Calculated properties

α-cristobalite SiO2(101) at a coverage of 4.9 F/nm², recoil ejection of F from the surface, kick 50° from the outward normal at a random open azimuth to the F atom, which has 1 F-Si bond to the surface and is outermost, 1.63 nm² cell at 0 K by r2SCAN+rVV10 on r2SCAN geometries (remark: not checked against measurements) => frozen-atom removal energy (to take neutral F far away with every atom frozen) 7.10 eV
H-passivated Ge(110) (one H per top-layer Ge), recoil ejection of H from the surface, kick along the outward normal to the H atom, which has 1 H-Ge bond to the surface and is outermost, 1.36 nm² cell at 0 K by PBEsol on r2SCAN geometries (remark: the same calculation in r2SCAN missed its lab check on differences between elements' cohesive energies) => frozen-atom removal energy (to take neutral H far away with every atom frozen) 3.14 eV
initially clean Mo(110) surface with H at a coverage of 10.7 × 10¹⁴ cm⁻², recoil ejection of Mo from the surface, kick along the outward normal to the Mo atom, which has 10 Mo-Mo and 3 Mo-H bonds to the surface and lies 1.06 Å below the highest atom, 0.84 nm² cell at 0 K by DFT-r2SCAN (remark: this method missed its lab check on differences between elements' cohesive energies) => frozen-atom removal energy (to take neutral Mo far away with every atom frozen) 7.97 eV
Br-substituted H:Si(100)-(2×1) (5.1 Br/nm² replacing H, originally one H per dimer atom), recoil ejection of SiBr from the surface, kick along the outward normal to the group SiBr as a whole, which has 3 Si-Si bonds to the surface and whose Si lies 2.08 Å below the highest atom, 1.18 nm² cell at 0 K by RPBE on r2SCAN geometries (remark: the same calculation in r2SCAN missed its lab check on differences between elements' cohesive energies) => frozen-atom removal energy (to take neutral SiBr far away with every atom frozen) 5.35 eV